With r2SCAN and r2SCAN+rVV10, we obtain for Ga3AsTe2Se [Cm] (remark: signs depend on the cell's orientation) a Pockels coefficient r42 of 4.04 pm/V, a Pockels coefficient r23 of 3.78 pm/V, a Pockels coefficient r31 of 3.53 pm/V, a Pockels coefficient r53 of 3.12 pm/V, a Pockels coefficient r21 of 2.41 pm/V and a Pockels coefficient r62 of 2.10 pm/V.
With r2SCAN meta-GGA, we obtain for AgCu2TaS4 [P-42m] (remark: signs depend on the cell's orientation) a Pockels coefficient r63 of 0.44 pm/V and a Pockels coefficient r41 of 0.24 pm/V.
With r2SCAN meta-GGA, we obtain for BaSc2O(BO3)2 [R32] (remark: signs depend on the cell's orientation) a Pockels coefficient r11 of -2.73 pm/V and a Pockels coefficient r41 of -0.03 pm/V.
With r2SCAN meta-GGA, we obtain for Cu6ZrWS8 [F-43m] (remark: signs depend on the cell's orientation) a Pockels coefficient r41 of 0.27 pm/V.
Calculations on TeOF2 [P21] with r2SCAN meta-GGA (remark: signs depend on the cell's orientation) yield a Pockels coefficient r63 of -0.86 pm/V and a Pockels coefficient r61 of 0.67 pm/V.
Calculations on SeS [C2] with r2SCAN and r2SCAN+rVV10 (remark: signs depend on the cell's orientation) yield a Pockels coefficient r61 of 4.22 pm/V, a Pockels coefficient r12 of 4.01 pm/V, a Pockels coefficient r63 of 3.36 pm/V, a Pockels coefficient r41 of 2.49 pm/V, a Pockels coefficient r22 of 1.94 pm/V and a Pockels coefficient r52 of 1.65 pm/V.
Calculations on NaNO2 [Imm2] with r2SCAN meta-GGA (remark: signs depend on the cell's orientation) yield a Pockels coefficient r23 of -2.26 pm/V, a Pockels coefficient r42 of -2.16 pm/V, a Pockels coefficient r33 of -2.14 pm/V, a Pockels coefficient r51 of -0.73 pm/V and a Pockels coefficient r13 of -0.64 pm/V.
Calculations on ordered Hg0.5Cd0.25Zn0.25S [I-42m] with r2SCAN meta-GGA (remark: signs depend on the cell's orientation) yield a Pockels coefficient r41 of 10.6 pm/V and a Pockels coefficient r63 of 6.35 pm/V.